First-principles data

DFT (r2SCAN) gives Co5Ni [P4/mmm, no. 123] a magnetization M of 1.67 Bohr magnetons per atom.
DFT (PBEsol) predicts that CaZrPd2 [P4/mmm] has a cell volume per atom of 20.0 Å^3/atom.
DFT (r2SCAN) gives Ag2GeSiTe4 [Fmm2, no. 42] a lowest zone-center optical phonon frequency (negative if imaginary) of 33.39 cm^-1.
WC predicts that ordered In0.5Al0.5Zr3 [P4/mmm, no. 123] has a density of states N(E) averaged over approximately EF ± 0.2 eV of 0.775 states/eV per atom.